## trigonal FeIO6Rb [P312], P = 5 GPa
GGA-PBEsol results
remark: doubtful: two programs disagree under PBEsol
optical reflectance for 589 nm light: 25.24 %
extinction coefficient at 589 nm: 0.304
index of refraction n for 193 nm light: 1.531
extinction coefficient at 193 nm: 0.957